Simulation summary

Within r2SCAN on r2SCAN+rVV10 geometries, a surface Mo atom (bonded to 10 Mo, and to O of the adsorbate; 0.1 Å above the adsorbate-free surface's top heavy atom; one of 2 alike) beside intact adsorbed butanal on bare Mo(110) (coverage 0.89 per nm²) is found to have an atoms-in-molecules (AIM) charge on Mo in the ground state of 0.21 e, a Bader charge of Mo with the core hole (hole charge included) of -0.21 e and a range (max − min) of Mo 3d5/2 shifts over like atoms in the initial-state approximation of 0.07 eV.